{"compound": "gas-phase oxygen transfer Mo(EtCp)2 + N2O → MoO(EtCp)2 + N2", "method": "PW6B95-D3(BJ)//ωB97X-D3(BJ)", "remark": "the same calculation in ωB97M-V missed its lab check on transition metals' reaction enthalpies", "Δ_rH(298 K) [kJ/mol]": -344.3}
{"compound": "exchange reaction TaHI4(g) + AlH3(g) → TaH2I3(g) + AlH2I(g)", "method": "PW6B95-D3(BJ)//ωB97X-D3(BJ)", "remark": "not checked against measurements", "Δ_rH(298 K) [kJ/mol]": -11.0}
{"compound": "the gas-phase protolysis SiF4 + CH3CH2OH → SiF3OCH2CH3 + HF", "method": "CCSD(T)//ωB97X-D3(BJ)", "Δ_rH(298 K) [kJ/mol]": 26.6}
{"compound": "gas-phase protolysis Sc(Me-amd)3 + HCl → Sc(Me-amd)2Cl + HMe-amd", "system": "HMe-amd: N,N'-dimethylacetamidine, Me-amd: N,N'-dimethylacetamidinate", "method": "PW6B95-D3(BJ)//ωB97X-D3(BJ)", "remark": "the same calculation in ωB97M-V missed its lab check on transition metals' reaction enthalpies", "Δ_rH(298 K) [kJ/mol]": -50.5}
{"compound": "protonolysis reaction Ti(NH2)3Br(g) + NH3(g) → Ti(NH2)4(g) + HBr(g)", "method": "ωB97M-V//ωB97X-D3(BJ)", "remark": "this method missed its lab check on transition metals' reaction enthalpies", "Δ_rH(298 K) [kJ/mol]": 100.0, "Δ_rG(100 °C, 1 bar) [kJ/mol]": 98.1, "Δ_rG(200 °C, 1 bar) [kJ/mol]": 97.2, "Δ_rG(300 °C, 1 bar) [kJ/mol]": 96.0, "Δ_rG(400 °C, 1 bar) [kJ/mol]": 94.6}
{"compound": "bimolecular oxidative-addition reaction between Pt(CH2CHCH2)2(g) and CH3CH2I(g) producing Pt(CH2CHCH2)2(C2H5)I(g)", "method": "r2SCAN-D4//ωB97X-D3(BJ)", "remark": "the same calculation in ωB97M-V missed its lab check on transition metals' reaction enthalpies", "Δ_rH(298 K) [kJ/mol]": -21.8}
{"compound": "gas-phase ethyl-for-hydrogen exchange CpRu(CO)2(C2H5) + GeH4 → CpRu(CO)2H + GeH3CH2CH3", "method": "PW6B95-D3(BJ)//ωB97X-D3(BJ)", "remark": "not checked against measurements", "Δ_rH(298 K) [kJ/mol]": -48.1}
{"compound": "gas-phase ligand exchange SiH(N(CH3)2)3 + GeH4 ⟶ SiH2(N(CH3)2)2 + GeH3N(CH3)2", "method": "PBE0-D3(BJ)//ωB97X-D3(BJ)", "remark": "not checked against measurements", "Δ_rH(298 K) [kJ/mol]": 72.7}
{"compound": "exchange reaction MoO2F2(g) + TiCl4(g) → MoO2ClF(g) + TiCl3F(g)", "method": "ωB97M-V//ωB97X-D3(BJ)", "remark": "not checked against measurements", "Δ_rH(298 K) [kJ/mol]": -25.1, "Δ_rG(100 °C, 1 bar) [kJ/mol]": -32.0, "Δ_rG(200 °C, 1 bar) [kJ/mol]": -33.9, "Δ_rG(300 °C, 1 bar) [kJ/mol]": -35.9, "Δ_rG(400 °C, 1 bar) [kJ/mol]": -38.0}
{"compound": "the gas-phase oxidative addition Rh(hfac)(CO)2 + HCl → RhH(hfac)Cl(CO)2", "system": "hfac: hexafluoroacetylacetonate", "method": "ωB97M-V//ωB97X-D3(BJ)", "remark": "this method missed its lab check on transition metals' reaction enthalpies", "Δ_rH(298 K) [kJ/mol]": 20.5, "Δ_rG(100 °C, 1 bar) [kJ/mol]": 74.3, "Δ_rG(200 °C, 1 bar) [kJ/mol]": 89.1, "Δ_rG(300 °C, 1 bar) [kJ/mol]": 103.8, "Δ_rG(400 °C, 1 bar) [kJ/mol]": 118.5}
{"compound": "gas-phase ligand exchange Ni(acac)2 + Si2H6 → NiH(acac) + CH3C(O)CHC(CH3)OSiH2SiH3", "system": "acac: acetylacetonate", "method": "PBE0-D3(BJ)//ωB97X-D3(BJ)", "remark": "not checked against measurements; a ground state's spin is unsure", "Δ_rH(298 K) [kJ/mol]": 140.6}
{"compound": "the gas-phase abstraction ScBr3 + CH3 → ScBr2 + CH3Br", "method": "PBE0-D3(BJ)//ωB97X-D3(BJ)", "remark": "the same calculation in ωB97M-V missed its lab check on transition metals' reaction enthalpies", "Δ_rH(298 K) [kJ/mol]": 132.6}
{"compound": "exchange reaction Rh(CH3)3F3(g) + Al(CH3)3(g) → Rh(CH3)4F2(g) + Al(CH3)2F(g)", "method": "PW6B95-D3(BJ)//ωB97X-D3(BJ)", "remark": "not checked against measurements; a species has a lower, rearranged form", "Δ_rH(298 K) [kJ/mol]": -180.6}
{"compound": "gas-phase reaction Nb((CH3)3CN)(N(CH3)2)3 + BCl3 ⟶ Nb(BCl2NC(CH3)3)(N(CH3)2)3Cl, an addition", "method": "PW6B95-D3(BJ)//ωB97X-D3(BJ)", "remark": "not checked against measurements; a species has a lower, rearranged form", "Δ_rH(298 K) [kJ/mol]": -157.5}
{"compound": "gas-phase protolysis of the scandium complex Sc(N(CH3)2)3 by HBr to give Sc(N(CH3)2)2Br + HN(CH3)2", "method": "r2SCAN-D4//ωB97X-D3(BJ)", "remark": "the same calculation in ωB97M-V missed its lab check on transition metals' reaction enthalpies", "Δ_rH(298 K) [kJ/mol]": -133.0}
{"compound": "exchange reaction PtF6(g) + GeH4(g) → PtHF5(g) + GeH3F(g)", "method": "PW6B95-D3(BJ)//ωB97X-D3(BJ)", "remark": "not checked against measurements; a species has a lower, rearranged form; strong spin-orbit coupling is left out", "Δ_rH(298 K) [kJ/mol]": -156.0}